DFT results

Compound & Space group & Method & Result \\
\hline
NaTaW2N4 & R-3m & r²SCAN+rVV10 & bulk modulus B 255 GPa \\
WTeO6 & P21/c & r²SCAN+U & E_f(V_O) at the surface -0.20 eV \\